Calculated properties

Fr2SiF6 in Fm-3m; r2SCAN; average QTAIM atomic volume of Fr 39.7 Å^3; average QTAIM atomic volume of Si 2.3 Å^3; average QTAIM atomic volume of F 15.1 Å^3
C13H15NO6 in P-1; r²SCAN+rVV10; average QTAIM atomic volume of C 9.3 Å^3; average QTAIM atomic volume of H 5.0 Å^3; average QTAIM atomic volume of O 17.1 Å^3; average QTAIM atomic volume of N 12.5 Å^3
U2Al3C4 in P63/mmc; r2SCAN; average QTAIM atomic volume of U 18.0 Å^3; average QTAIM atomic volume of Al 4.5 Å^3; average QTAIM atomic volume of C 17.4 Å^3
Y2MgMnO6 in C2/m; r²SCAN+U; average QTAIM atomic volume of Y 12.5 Å^3; average QTAIM atomic volume of Mg 4.2 Å^3; average QTAIM atomic volume of Mn 6.4 Å^3; average QTAIM atomic volume of O 12.2 Å^3